First-principles data

With r2SCAN+rVV10, we obtain for one Mn atom on free-standing graphene with a four-atom hole (one C and its three neighbours) whose 6 rim atoms each carry one H (remark: not checked against measurements) a cross-layer diffusion barrier starting at the landing site of 0.81 eV. Calculations on one Re atom on free-standing monolayer 1H-TaS2 with O in place of one S of the upper face with r2SCAN+rVV10 on rev-vdW-DF2 geometries (remark: not checked against measurements; noisy, as this method makes the sheet falsely magnetic) yield a crossing barrier from the upper face to the lower face, with the landed adatom as initial state of 3.29 eV and an activation energy for passing through the sheet from below, starting from the landing site of 3.78 eV. Calculations on one Mg atom on a free-standing 1H-WSe2 monolayer with an Se tetravacancy, two adjacent sites vacant in both the top and bottom faces with RPBE on r2SCAN+rVV10 geometries (remark: not checked against measurements; a trap on the path costs more to leave; leaving the opening costs more) yield a cross-layer diffusion barrier starting at the landing site of 1.57 eV. Calculations on one Hf atom on free-standing monolayer 1H-WSe2 with two neighbouring empty Se columns with HSE06+rVV10 on r2SCAN+rVV10 geometries (remark: not checked against measurements; leaving the opening costs more) yield a cross-layer diffusion barrier starting at the landing site of 1.33 eV. With rev-vdW-DF2 on r2SCAN+rVV10 geometries, we obtain for one H atom on free-standing monolayer h-BN with a four-atom hole (one B and its three neighbours) (remark: r2SCAN+rVV10 missed the one such barrier measured; bonds of the sheet break open; only between two bound sites, not for getting free; leaving the opening costs more; partly strain, at r2SCAN+rVV10's lattice constant) a barrier height for translocation through the sheet starting from where it lands of 0.20 eV. Calculations on one S atom on free-standing graphene with a single C vacancy whose 3 rim atoms are replaced by N with RPBE-D3(0) on r2SCAN+rVV10 geometries (remark: r2SCAN+rVV10 missed the one such barrier measured; bonds of the sheet break open; the atom probably desorbs more easily than it passes; partly strain, at r2SCAN+rVV10's lattice constant) yield a barrier height for translocation through the sheet starting from where it lands of 2.96 eV.